{"compound": "decomposition of surface-bound HCHO to surface-bound HCO and H on Rh(111) with 11.9 coadsorbed F atoms per nm²", "system": "supercell area of 1.01 nm²", "method": "harmonic transition-state theory on RPBE//rev-vdW-DF2", "remark": "an adsorbed state may be short-lived; the barrier may be too high, as the path starts above the reactants' lowest state; only an estimate, as no saddle converged", "log10 of the reverse reaction rate per site in s⁻¹ at unit coverages and 300 °C": 12.3}
{"compound": "amorphous In-Ga oxide (In:Ga = 1:2)", "system": "In atom (bonded to 6 O at 2.10 to 2.47 Å), defect-free, quenched sample 5", "method": "HSE06 on r²SCAN geometries", "remark": "such values missed their lab check, which had only other elements; a learned potential made the glass", "C_Q(¹¹⁵In) [MHz]": -241}
{"compound": "amorphous InGaZnO_x (In/Ga/Zn molar ratio 3/2/1)", "system": "In atom (bonded to 5 O; 3.59 Å from the defect) at interstitial H (charge +1; as a hydroxyl; nearest metals Zn at 2.3 Å, In at 2.4 Å, In at 2.6 Å, In at 2.7 Å and In at 3.5 Å)", "method": "r²SCAN", "remark": "not checked against measurements; a learned potential made the glass; without the cell's charged background, about 0.2 eV higher per unit of positive charge; with the core hole its sign may differ", "In 1s binding energy shift in the initial-state approximation, relative to the In mean in the pristine film [eV]": 0.04, "initial-state ΔBE(In 1s) vs. the same atom without the defect [eV]": 0.10}
{"compound": "Ta(NtBu)(NEt2)3 adsorbed on chlorinated monoclinic HfO2(-111), with 2.3 terminal Cl and 6.9 bridging Cl per nm²", "system": "molecularly adsorbed at 0.57 per nm²", "method": "r²SCAN+rVV10", "surface distortion energy [eV]": 0.01, "adsorbate deformation energy [eV]": 0.02, "adsorbate-surface interaction energy E_int at the adsorbed geometry [eV]": -0.99, "non-local van der Waals contribution to the adsorption energy [eV]": -0.82}
{"compound": "the aqueous cleavage of the Si-N bond of Si(NH2)3-N(CH3)SiH3 (a cluster model of SiCN) by water", "system": "3 further explicit waters, in pure water, associative path", "method": "ωB97M-V/SMD//B3LYP-D4", "remark": "this method missed its lab check; in ωB97M-V/SMD it lies below a neighboring minimum, so is no barrier from that side", "Gibbs free energy of the fourth transition state (H transfer) relative to the separated reactants at 25 °C [kJ/mol]": 27.1}
{"compound": "Si etch reaction in which OH⁻(aq) accompanied by N(CH3)4⁺(aq) cleaves the Si-Si bond of the model cluster SiH2F-SiH3", "system": "3 extra explicit H2O, [preassociated etchant] = 1 M, associative mechanism", "method": "ωB97M-V/SMD//B3LYP-D4", "remark": "this method missed its lab check", "E_elec(RC) rel. to isolated reactants [kJ/mol]": -18.5, "electronic energy of INT (adduct) relative to infinitely separated reactants [kJ/mol]": -92.4, "ΔE(TS2) relative to separated reactants, Si-Si bond cleavage with H transfer [kJ/mol]": -57.1, "product complex (PC) electronic energy relative to infinitely separated reactants [kJ/mol]": -183.7}
{"compound": "β-Ga2O3", "space_group": "C2/m", "system": "K on Ga's site, charge -1, spin 1/2, on the Ga site with 6 O at a mean 2.00 Å, about C1 symmetry, nucleus: O with 2 Ga at 1.91 to 2.08 Å and 1 K at 2.35 Å, with the most spin", "method": "HSE06", "remark": "this charge is never the stable one", "principal component of A(¹⁷O) with the smallest absolute value [MHz]": 62.2, "principal component of A(¹⁷O) with the second-largest magnitude [MHz]": 64.6, "¹⁷O HFC principal value Aii (greatest in magnitude) [MHz]": -314, "core contribution to the ¹⁷O Fermi contact term [MHz]": 108}
{"compound": "gaseous GeHCl", "system": "name: chlorogermylene", "method": "G0W0@ωB97X-D3(BJ)//ωB97X-D3(BJ)", "binding energy of the occupied level numbered 1 from the HOMO, degenerate sets counted once [eV]": 9.7, "binding energy of the occupied level numbered 2 from the HOMO, degenerate sets counted once [eV]": 12.0, "binding energy of the occupied level numbered 3 from the HOMO, degenerate sets counted once [eV]": 12.9, "binding energy of the occupied level numbered 4 from the HOMO, degenerate sets counted once [eV]": 17.4}
{"compound": "ordered Hf0.5Zr0.5O2", "space_group": "Pc, #7", "system": "N at an interstitial site, spin-polarized, total moment 1 μB at charge state +2 and 0 μB at charge state +1, not the lowest-energy structure but a metastable one at charge state +1", "method": "HSE06", "ΔQ (+2/+1) [amu^½ Å]": 2.66, "largest shift in atomic position between the relaxed +2 and +1 charge states [Å]": 0.25}
{"compound": "amorphous oxide of In and Zn in the atomic ratio 2:1", "system": "In atom (bonded to 6 O; 3.40 Å from the defect) at interstitial H (charge -1; as H on metal; nearest metals In at 1.8 Å, In at 1.9 Å, In at 3.0 Å, In at 3.4 Å and Zn at 3.7 Å)", "method": "r²SCAN", "remark": "not checked against measurements; a learned potential made the glass; usually not the lowest form at this charge; includes a lasting rearrangement of the glass; without the cell's charged background, about 0.2 eV higher per unit of positive charge; with the core hole its sign may differ", "In 1s binding energy shift in the initial-state approximation, relative to the In mean in the pristine film [eV]": -0.11, "initial-state ΔBE(In 1s) vs. the same atom without the defect [eV]": 0.08}
{"compound": "amorphous In-Ga oxide (In:Ga = 2:1)", "system": "O atom (bonded to 3 In and 1 Ga; to 2 In and 1 Ga without the defect; 3.97 Å from the defect) at an O vacancy (charge +2; the missing O was bonded to 3 In and 1 Ga; nearest metals In at 2.4 Å, Ga at 2.5 Å, In at 2.5 Å, In at 2.6 Å and Ga at 3.3 Å)", "method": "LAK on r²SCAN geometries", "remark": "such values missed their lab check; a learned potential made the glass; includes a lasting rearrangement of the glass", "¹⁷O quadrupole coupling constant (C_Q) [MHz]": -1.28}
{"compound": "HfO2/SiO2 on Si(001)", "system": "O atom (bonded to 3 Hf at 1.96 to 2.07 Å; 1.5 Å from the defect's centre; 2.2 Å into the amorphous HfO2 from the SiO2/HfO2 interface nearest the channel's upper face) at an O vacancy (charge +2; 1.6 Å into the amorphous HfO2 from the SiO2/HfO2 interface nearest the channel's upper face) in a stack", "method": "PBEsol ΔSCF on HSE06 geometries", "remark": "atoms' shifts narrowly missed their lab check; one small model of the interface; includes a wider rearrangement of the stack; atoms move off their sites; the defect has rebonded away from its first site; a final state kept from drawing electrons into an empty level; without the defect, a final state kept from drawing electrons into an empty level; not converged with the cell's size", "EB(O 1s, with defect) − EB(O 1s, same atom without defect) [eV]": 0.35, "initial-state contribution to the O 1s core-level shift relative to the same atom without the defect [eV]": 0.16}
{"compound": "polar o-phase (Pca21) ZrO2 (010) film with 6 layers of metal ions and vacuum on both sides", "system": "polar axis ∥ c, uncapped, 2×1 cell, Zr-site La doping in the surface cation plane, 2 La and 1 O vacancy per 54 Å²", "method": "r²SCAN+rVV10", "remark": "not checked against measurements; includes a lasting rearrangement of the host", "energy to incorporate lanthanum from hexagonal La2O3 while expelling monoclinic ZrO2 [eV per La]": -0.610, "vacuum-level step change ΔΔE_vac (doped minus undoped, dopant side minus opposite side) [eV]": -2.05}
{"compound": "wurtzite Al0.67Sc0.33N(0001) film sandwiched between two W(110) electrodes under short-circuit boundary conditions", "system": "8 cation planes thick, ordered alloy with zigzag chains of the rarer cation, bcc W strained to fit the film, abrupt single-domain model, with 1/3 N added for each outermost cation at its top interface, polarized away from the top interface", "method": "RPBE on r²SCAN+rVV10 geometries", "remark": "not checked against measurements", "normal component of the electric field within the film (negative if directed against the polarisation) [MV/cm]": 1.4}
{"compound": "Si2H6* dissociation to SiH3SiH2* and H* on the Co/Si-terminated CoSi(100) surface at a preadsorbed CO coverage of 3.4 nm⁻²", "system": "supercell area of 1.17 nm²", "method": "r²SCAN+rVV10//rev-vdW-DF2", "remark": "the same calculation in rev-vdW-DF2 missed its lab check on clean surfaces' barriers; no saddle was found on the path; the slab's lower magnetic state isn't used; the top lies below the separated reactants or products", "E_max(proposed path) − E(separately adsorbed products) [eV]": 0.58, "E_max of the proposed path vs. gas-phase reactant [eV]": -2.71}
{"compound": "CH3OH* → CH2OH* + H* on acac-precovered Ru(10-15) (1.8 acac/nm²)", "system": "1.69 nm² cell, acac: acetylacetonate", "method": "rev-vdW-DF2", "C–H distance in the transition state, breaking bond [Å]": 1.49, "imaginary frequency of the transition state (magnitude, rigid slab) [1/cm]": 879, "net atomic Bader charges summed over the adsorbate in the transition state [e]": 0.03, "ZPVE correction to the forward barrier height [eV]": -0.17}
{"compound": "trigonal diniobium nitride (Nb2N)", "space_group": "P-31m, #162", "system": "Cd diffusion by exchange with a vacancy, Nb-substitutional, in a pair with V_Nb, rich limits at Δμi = 0 or zero vacancy formation energy, whichever is reached first, without other compounds", "method": "r²SCAN", "remark": "this method missed its lab check; diffusion in real samples may be far faster", "diffusion activation energy at the equilibrium vacancy concentration under Nb-rich conditions [eV]": 5.99, "diffusion activation energy at the equilibrium vacancy concentration under N-rich conditions [eV]": 4.41}
{"compound": "orthorhombic (Pca2_1) ZrO2(001) ferroelectric capacitor with W(110) electrodes at zero bias", "system": "8 cation planes thick, bcc W strained to fit the film, abrupt single-domain model, polarization counted from cubic fluorite, with 1 O added for each outermost cation at its top interface", "method": "PBEsol on r²SCAN+rVV10 geometries", "remark": "not checked against measurements; such voltages were far off in lab checks, mostly with the wrong sign", "built-in voltage Vbi (top minus bottom electron barrier, D = 0) [V]": -0.13}
{"compound": "amorphous oxide of In and Zn in the atomic ratio 1:2", "system": "O atom (bonded to 3 In and 1 Zn at 2.00 to 2.20 Å), sample 4, generated by quenching, no defect introduced", "method": "r²SCAN", "remark": "such values missed their lab check; a learned potential made the glass; the sign means little, as η is near 1", "¹⁷O quadrupole coupling constant (C_Q) [MHz]": 2.05, "quadrupole asymmetry parameter η": 0.95}
{"compound": "the reactant complex of the gas-phase protolysis Al(CH3CH(CH3)O)(CH3)2 + CH3C(O)OH → Al(CH3CH(CH3)O)(CH3C(O)O)(CH3) + CH4", "system": "singlet", "method": "ωB97X-D3(BJ)", "r_Al–C (bond cleaved in the reaction) [Å]": 2.00, "Al-C Mayer bond order (bond broken by the reaction)": 0.95, "r_H–O (bond cleaved in the reaction) [Å]": 0.99, "H-O Mayer bond order (bond broken by the reaction)": 0.88, "Al–O distance (bond formed in the reaction) [Å]": 1.97, "Al-O Mayer bond order (bond formed by the reaction)": 0.48}
{"compound": "body-centered cubic niobium", "system": "pair made of a substitutional vanadium dopant and a Nb vacancy, in the lowest-lying minimum on its diffusion path", "method": "PBEsol", "remark": "this method missed its lab check", "lowest eigenvalue of the elastic dipole tensor (positive for lattice expansion) [eV]": -14.4, "median of the three elastic dipole tensor eigenvalues (positive when the crystal tends to expand) [eV]": -14.4, "largest eigenvalue of the defect force-dipole tensor (positive when the defect expands the lattice) [eV]": -13.1}
{"compound": "aqueous cleavage of the Ge-Si bond of GeH2-Si on an edge of a ten-atom cage cut from silicon and capped with H, as on a (100) face, with Si elsewhere (a cluster model of SiGe) by water", "system": "extra explicit H2O: 3, medium: pure water, mechanism: direct with no adduct", "method": "ωB97M-V/SMD//B3LYP-D4", "remark": "this method missed its lab check; rough, as its top isn't a saddle; ωB97M-V's barriers for Ge and SiGe are far above those from measured etch rates", "electronic part (gas phase) of the Gibbs activation barrier at 25 °C [kJ/mol]": 183.2, "continuum solvation component of the Gibbs free energy barrier at 25 °C [kJ/mol]": -53.7, "zero-point energy contribution to the Gibbs free energy of activation at 25 °C [kJ/mol]": 0.3, "thermal contribution to the activation enthalpy (excluding zero-point energy) at 25 °C [kJ/mol]": 2.2, "entropy correction (-TΔS) to the Gibbs activation energy at 25 °C [kJ/mol]": 40.7}
{"compound": "H-covered Si(001)-2×1", "system": "gain peak (mostly the Si-H stretch of SiH bonded to two Si and Sn) in the infrared difference spectrum (after less before, reacting groups only, field normal to the surface, 20 cm-1 line width) of the step H* + H* → H2(g) (at neighbouring atoms of two dimers in one row (Si-H and Sn-H)), 2.4 nm² cell", "method": "r²SCAN+rVV10", "remark": "not checked against measurements; the product may have lower forms", "per-cell gain in infrared absorption intensity, given as that of one equally tall line [km/mol]": 15}
{"compound": "pristine α-Al2O3(1-102)", "system": "ordered monolayer of the thiol C10H5F17S (R-SH → RS* + H*, R = 1H,1H,2H,2H-perfluorodecyl, H* on a surface anion), 3.08 molecules per square nanometre, with 3 in the computational cell", "method": "r²SCAN+rVV10 on rev-vdW-DF2 geometries", "remark": "not checked against measurements", "SAM formation energy per molecule vs the unfunctionalized surface and gas-phase precursor (negative if exothermic) [eV]": -2.30}
{"compound": "H interstitial in amorphous In-Ga-Sn-O (In:Ga:Sn = 4:1:1)", "method": "HSE06", "remark": "a learned potential made the glass; not checked against measurements; the RPA puts such levels lower in energy; some of its traps are shallow in r2SCAN, and may ionise in a larger cell", "std. dev. of the charge-state transition level ε(+1/-1) over sites [eV]": 0.31, "standard deviation among sites of the charge-state transition level (+1/-1), after any energetically downhill hop in either charge state [eV]": 0.29}
{"compound": "α-gallium nitride", "system": "pair made of a Mn dopant on a Ga site and a missing N atom, spin-polarized, total moment 4 μB at charge state +1 and 5 μB at charge state 0, not the lowest-energy structure but a metastable one at charge state +1", "method": "DD-r²SCAN", "(1+/0) level relative to the valence band maximum [eV]": 0.99, "donor ionization energy (1+/0) [eV]": 2.70}
{"compound": "CuAl2", "space_group": "I4/mcm", "system": "Nb on Al's site, rich limits set by the pure elements or spontaneous vacancies, ignoring other compounds", "method": "PBEsol on r²SCAN geometries", "remark": "not checked against measurements", "defect formation energy of dissolved Nb, Cu-rich chemical potentials, bulk Nb reference [eV]": 0.06, "defect formation energy of dissolved Nb, Al-rich chemical potentials, bulk Nb reference [eV]": 0.32}
{"compound": "fluorine-modified monoclinic ZrO2(-111) (formerly bare, O substituted by 2 F, 10.5 per nm²)", "system": "recoil ejection of ZrF from the surface, outward-normal kick to the whole ZrF group incl. shared ligands, 3 Zr-O, 4 Zr-F and 1 F-Zr bonds to the surface, Zr 4.33 Å below the highest atom, 1.33 nm² cell, 0 K, one trajectory, 19.78 eV recoil, departing fragment = kicked atoms plus ligands that stayed on them, minus any that broke away", "method": "r²SCAN molecular dynamics", "remark": "may be off, as the trajectory didn't conserve energy well", "F_restore on the departing fragment, t = 9.06 fs [eV/Å]": 7.44, "F_restore on the departing fragment, t = 19.05 fs [eV/Å]": 6.94, "F_restore on the departing fragment, t = 30.03 fs [eV/Å]": 4.84, "F_restore on the departing fragment, t = 41.61 fs [eV/Å]": 3.07, "F_restore on the departing fragment, t = 54.76 fs [eV/Å]": 1.55, "F_restore on the departing fragment, t = 68.85 fs [eV/Å]": 1.47}
{"compound": "Zr diffusion along the coincidence interface between Mo (110) and the Ti-terminated (111) face of TiN", "system": "14:13 supercell match, relative rotation 0.8°, with the strain (0.2% and -2.7%) applied to TiN", "method": "r²SCAN", "remark": "this method missed its lab check; an idealized interface", "energy change on segregation from the lowest-energy site in bulk Mo (negative if energetically favourable) [eV]": 0.12}
{"compound": "Pt/a-HfO2/Pt junction with (111)-oriented electrodes", "system": "O atom (bonded to 3 Hf at 2.00 to 2.15 Å; 2.8 Å from the defect's centre; 3.1 Å into the amorphous HfO2 from the electrode's outer plane) at interstitial N (0.9 Å outside the electrode's outer plane) in a stack", "method": "LAK ΔSCF on r²SCAN geometries", "remark": "atoms' shifts narrowly missed their lab check; one small model of the interface; the stack has a lower, rebuilt form; the oxide's binding energies are probably too high", "O 1s BE (vs. EF, calibrated to one measured line) [eV]": 529.28}
{"compound": "additional C atom in a-Ta4N", "system": "single cell, most stable site, Ta neighbors at 2.14, 2.16, 2.21, 2.24, 2.27, 2.30 Å, ZPE not included", "method": "PBEsol on rescaled r²SCAN geometries", "remark": "not checked against measurements; the glass itself settled at a site, which makes this unsure; a learned potential made the glass", "lowest-energy-site solution energy per atom vs. diamond [eV]": -1.67}
{"compound": "TiCl3(hmds)(g) → TiCl3(g) + hmds(g)", "system": "hmds: bis(trimethylsilyl)amido", "method": "B2GP-PLYP-D3(BJ)//ωB97X-D3(BJ)", "remark": "not checked against measurements", "energy required to break the bond at T = 0 K [eV]": 4.17}